We ran optB88-vdW//rev-vdW-DF2 on the elementary step *RuO(Me-amd) → *Ru(Me-amd) + *O over Ru(10-15) (Me-amd: N,N'-dimethylacetamidinate) (remark: the same calculation in rev-vdW-DF2 missed its lab check) and found that its reaction barrier measured from the adsorbed reactant is 0.61 eV.